Calculated properties

| formula | symmetry | theory | result | experiment |
|---|---|---|---|---|
| NbFeCoIn | F-43m | r²SCAN | In 5s orbital occupancy per atom 1.1; occupied In 5s band center relative to the Fermi level -7.19 eV; In 5p orbital occupancy per atom 2.6; occupied In 5p band center relative to the Fermi level -3.50 eV | - |
| tetragonal HgCu₂Cl₄ | No. 111 | r²SCAN | m_h* (ab plane) 2.2 mₑ; c-axis hole mass m_h,c 6.8 mₑ | - |
| 2H-GaS | - | r²SCAN+rVV10 | linear pressure coefficient of E_g -189 meV/GPa; calculated V(dE_g/dV) 5.17 eV; calculated volume deformation potential of the minimum direct band gap 1.78 eV; bulk modulus 27.3 GPa | bulk modulus 37 GPa |
| BaCa3Cu | Pm-3m | r²SCAN | imaginary part of the dielectric constant due to interband transitions at 3 eV 3.3; imaginary part of the dielectric constant due to interband transitions at 5 eV 2.7 | - |